PBEsol predicts that monoclinic Sb₄SnGe₇ [P2, No. 3] has a theoretical density of 6.902 g/cm3, a mean NN distance of 2.761 Å, a cell parameter a of 3.019 Å, a lattice constant b of 23.53 Å, a cell length c of 4.058 Å and a cell angle beta (conventional cell) of 111.6 °.
LDA gives a neutral native Si interstitial in orthorhombic Ga₂SiO₅ [Pnma, No. 62] (32-atom cell) a calculated maximum bandgap in the neighbourhood of the Fermi energy of 0.889 eV and a calculated highest occupied to lowest unoccupied eigenvalue gap of 0.812 eV.